First-principles data

ZnHgTe₂ [R3m, #160], (0001) plane strained biaxially by +1% by Stillinger-Weber (force field) → min. optical phonon freq. at Γ (imag. as negative) 44.64 cm^-1
B20 CoSi, (001) plane strained biaxially by +3.6% by MACE-MPA-0 (machine-learned potential) → min. optical phonon freq. at Γ (imag. as negative) 132.4 cm^-1
PrMnO₂S [P4/mmm, #123] by PET-OMat-S (machine-learned potential) → min. optical phonon freq. at Γ (imag. as negative) -200.0 cm^-1
WMo₂ReSe₈ [Pmm2, #25] by GFN1-xTB (tight binding) (remark: doubtful: it relaxed to a cell whose proportions differ from the given one's by over 8%) → min. optical phonon freq. at Γ (imag. as negative) 15.91 cm^-1
HgSnCO [R3m, #160], +1.8% [1-100]/[0001] shear strain by PBE → min. optical phonon freq. at Γ (imag. as negative) 30.63 cm^-1
Bi₂S₃ [R-3m, #166], (0001) plane strained biaxially by +0.75% by r²SCAN+D3(BJ) → min. optical phonon freq. at Γ (imag. as negative) 40.85 cm^-1
KSrCO₃F [P-6m2, #187], +3% equibiaxial strain in (11-20), other strain components zero by PBE → min. optical phonon freq. at Γ (imag. as negative) 58.62 cm^-1, ε_∞ (isotropic average) 2.256, n_avg (long-wavelength limit, mean over directions) 1.502
SnSi₃O₈ [C2, #5] by rigid-ion Morse (force field) → min. optical phonon freq. at Γ (imag. as negative) 87.38 cm^-1
AgScO₂ [P3m1, #156] by LDA → min. optical phonon freq. at Γ (imag. as negative) 26.28 cm^-1
black As, at 0.5 GPa by LDA → min. optical phonon freq. at Γ (imag. as negative) 16.52 cm^-1
2H-GaP, (0001) plane strained biaxially by +1.5% by r2SCAN → min. optical phonon freq. at Γ (imag. as negative) 82.00 cm^-1, ε_∞ (isotropic average) 9.303, n_avg (long-wavelength limit, mean over directions) 3.050 [measured: unstrained GaP (F-43m): refractive index = 3.31; unstrained GaP (cubic, F-43m): electronic permittivity = 8.8]
NbH [I4/mmm, #139], +1.5% equibiaxial strain in (001), other strain components zero by PBEsol → min. optical phonon freq. at Γ (imag. as negative) -351.4 cm^-1
RuNi [P4/mmm, #123] by SevenNet-l3i5 (machine-learned potential) → min. optical phonon freq. at Γ (imag. as negative) 135.7 cm^-1
CoNiTe₂ [P-3m1, #164], +2% [0001] uniaxial strain by PBEsol → min. optical phonon freq. at Γ (imag. as negative) 103.1 cm^-1
CoNiAl₂ [P4/mmm, #123] by PBEsol → min. optical phonon freq. at Γ (imag. as negative) 186.8 cm^-1
InAlS₃ [Cm, #8] by PBE+D3(BJ) → min. optical phonon freq. at Γ (imag. as negative) 43.49 cm^-1, ε_∞ (isotropic average) 6.752, n_avg (long-wavelength limit, mean over directions) 2.599
argutite (GeO₂) by PBE → min. optical phonon freq. at Γ (imag. as negative) 151.2 cm^-1
chalcopyrite BeSnAs₂, +1% [110] uniaxial strain by r2SCAN → min. optical phonon freq. at Γ (imag. as negative) 84.10 cm^-1
ZrSSe, 2D sheet, ε_biax = +2% in plane by PBEsol → min. optical phonon freq. at Γ (imag. as negative) 114.3 cm^-1
PtTe₂, 2D sheet by optB88-vdW → min. optical phonon freq. at Γ (imag. as negative) 122.3 cm^-1
WS₂ [P6₃/mmc, #194], +3% equibiaxial strain in (0001), other strain components zero by PBE+D3(BJ) → min. optical phonon freq. at Γ (imag. as negative) 25.26 cm^-1, ε_∞ (isotropic average) 11.88 [measured: unstrained WS2 (3R, R3m): electronic permittivity = 19 (in the basal plane, 298 K, derived from reflectance at 0.83 um)]
LiInTe₂ [P3m1, #156], (0001) plane strained biaxially by +0.75% by PET-MAD-S 1.6 (machine-learned potential) → min. optical phonon freq. at Γ (imag. as negative) 35.85 cm^-1
Zn3As2O8 [C2/c] by MACE-MPA-0 (machine-learned potential) → min. optical phonon freq. at Γ (imag. as negative) 32.92 cm^-1
alpha-NaAlO₂ [R-3m, #166] by PBE (remark: doubtful) → min. optical phonon freq. at Γ (imag. as negative) 191.2 cm^-1, signed birefringence (n_ε − n_ω) -0.067
matlockite PbFCl, at 6 GPa by PBEsol → min. optical phonon freq. at Γ (imag. as negative) 57.33 cm^-1, ε_∞ (isotropic average) 5.038, n_avg (long-wavelength limit, mean over directions) 2.244, signed birefringence (n_ε − n_ω) -0.137 [measured: PbFCl (P4/nmm) at ambient pressure: refractive index = 2.15 (single crystal, at 420 nm)]
wurtzite ZnO, (0001) plane strained biaxially by -3% by PET-MAD-S 1.6 (machine-learned potential) → min. optical phonon freq. at Γ (imag. as negative) 82.68 cm^-1
SiGe [Pmma] by rSCAN → min. optical phonon freq. at Γ (imag. as negative) 108.7 cm^-1
NaO₄I [I4₁/a, #88], +2.4% [110] uniaxial strain by r2SCAN → min. optical phonon freq. at Γ (imag. as negative) 98.72 cm^-1
Zn₄STe₂Se [Pmm2, #25] by MACE-MPA-0 (machine-learned potential) → min. optical phonon freq. at Γ (imag. as negative) 50.93 cm^-1
CsBiF₆ [R-3, #148], (0001) plane strained biaxially by +1% by PBE → min. optical phonon freq. at Γ (imag. as negative) 36.36 cm^-1, ε_∞ (isotropic average) 2.171, n_avg (long-wavelength limit, mean over directions) 1.473, signed birefringence (n_ε − n_ω) 0.015
TiSe₂, 2D sheet, ε_biax = +1.5% in plane by PET-MAD-S 1.6 (machine-learned potential) → min. optical phonon freq. at Γ (imag. as negative) 42.33 cm^-1
cinnabar-type HgO, (0001) plane strained biaxially by +0.75% by LDA → min. optical phonon freq. at Γ (imag. as negative) 37.17 cm^-1